* 4-atom Zn cluster on the bare TiC(100) surface, lowest heaped or upright form: r²SCAN+rVV10 min. d(Zn–Zn), intracluster 2.36 Å, d_min(C_surf) 1.99 Å, cluster net charge from Bader analysis 0.63 e, Hirshfeld-partitioned net spin moment on the supported cluster 0.0 μ_B, metal–support adhesion energy of the whole cluster, with the free cluster held in its adsorbed shape (positive if bound) 3.89 eV
* Zn_3 on Si(111):CH₃, one CH₃ per outermost Si atom, lowest heaped or upright form: r²SCAN+rVV10 min. d(Zn–Zn), intracluster 2.70 Å, d_min(H_surf) 3.03 Å, cluster net charge from Bader analysis 0.04 e, Hirshfeld-partitioned net spin moment on the supported cluster 0.0 μ_B, metal–support adhesion energy of the whole cluster, with the free cluster held in its adsorbed shape (positive if bound) 0.24 eV